Simulation summary

[PET-MAD-S 1.6 (machine-learned potential)] In₃GaNSb₃ (space group Pm): min. optical phonon freq. at Γ (imag. as negative) = 36.96 cm-1